According to r2SCAN, V6MnGe (No. 200) has a density of 6.87 g/cm³, an energy above competing phases of 28 meV/atom, a cohesive energy of 4.62 eV/atom and a states at Fermi level of 0.76 per eV per atom.